Computed values

Q: What does r²SCAN give for ScNbAlGaSb2 [Cm] (remark: doubtful: it includes the strain energy of another functional's geometry)?
A: The ΔE_mix vs. Amm2 ScNbGa2Sb2 and Amm2 ScNbAl2Sb2 is 3.260 meV atom⁻¹.